NbHfCS in P6̄m2 / r²SCAN / E_form: -1.26 eV atom⁻¹
Ba3Mg2As4 in C2/m / PET-OMat-S (machine-learned potential) / E_form: -0.98 eV atom⁻¹
RuCuZn2 in Fm-3m / PET-MAD-S 1.6 (machine-learned potential) / E_form: -0.10 eV atom⁻¹
Cd₂SnK₂Te₄ in C2/m / r²SCAN / E_form: -0.75 eV atom⁻¹
GaPtZr in P6₃/mmc / HSE / E_form: -1.06 eV atom⁻¹
TaW₃Si₈ in P4/mmm / AM05 (remark: doubtful: it includes the strain energy of another functional's geometry) / E_form: -0.52 eV atom⁻¹
Al₃CuCa₂ in R3̄m / MACE-MPA-0 (machine-learned potential) / E_form: -0.31 eV atom⁻¹
V₃NbIr₄ in I4/mmm / GGA-PBEsol / E_form: -0.48 eV atom⁻¹